First-principles data

crystal  space group  theory  result
ScHf3N2S2  P3m1, #156  SevenNet-0 (machine-learned potential)  VRH shear modulus G 70.34 GPa; E_VRH 182.1 GPa; second-order elastic constant C11 237.2 GPa; second-order elastic constant C12 89.18 GPa; second-order elastic constant C13 105.5 GPa; second-order elastic constant C33 256.8 GPa
LiHfIrSn  F-43m, #216  DFT-PBEsol  calculated E_g (direct) 2.233 eV